{"compound": "Ti2CoPt", "space_group": "P4/mmm", "method": "r²SCAN", "elastic constant (C11) [GPa]": 258, "elastic constant (C12) [GPa]": 86.4, "elastic constant (C13) [GPa]": 151, "elastic constant (C33) [GPa]": 288, "elastic constant (C44) [GPa]": 76.6, "elastic constant (C66) [GPa]": 61.7}
{"compound": "C13H10N2O4", "space_group": "Pc", "method": "r2SCAN+rVV10", "mean Bader basin volume (C) [Å³]": 10.0, "mean Bader basin volume (H) [Å³]": 5.4, "mean Bader basin volume (O) [Å³]": 16.5, "mean Bader basin volume (N) [Å³]": 10.0}
{"compound": "Ag2Al3Y3", "space_group": "Cmcm", "method": "r²SCAN", "absorption of a small sphere in water (400 to 700 nm) [μm²/μm³]": 25, "absorption of a small sphere in water (700 to 1350 nm) [μm²/μm³]": 6.3}
{"compound": "Al2La3Pd6", "space_group": "Im-3m", "method": "r²SCAN", "electrons per atom (filled shells, La 5d)": 2.1, "band centre from the Fermi level (filled shells, La 5d) [eV]": -2.39, "electrons per atom (filled shells, La 4f)": 0.2, "band centre from the Fermi level (filled shells, La 4f) [eV]": -2.37, "electrons per atom (filled shells, Pd 4d)": 9.3, "band centre from the Fermi level (filled shells, Pd 4d) [eV]": -3.38}
{"compound": "Cu2Ge2Ho", "space_group": "I4/mmm", "method": "r²SCAN", "electrons per atom (filled shells, Ho 5d)": 2.2, "band centre from the Fermi level (filled shells, Ho 5d) [eV]": -3.02, "electrons per atom (filled shells, Cu 3d)": 9.7, "band centre from the Fermi level (filled shells, Cu 3d) [eV]": -3.69, "electrons per atom (filled shells, Ge 4s)": 1.4, "band centre from the Fermi level (filled shells, Ge 4s) [eV]": -9.52}
{"compound": "Ni2Sr3Zn4", "space_group": "C2/m", "method": "r²SCAN", "width of hyperbolic range [eV]": 0.00, "mean interband ε2 from 800 to 2500 nm": 35}
{"compound": "TiTe", "space_group": "P4/nmm", "method": "r2SCAN+rVV10", "calculated band gap [eV]": 0.00}
{"compound": "WPdPt2", "space_group": "P4/mmm", "method": "r²SCAN", "bulk modulus [GPa]": 251}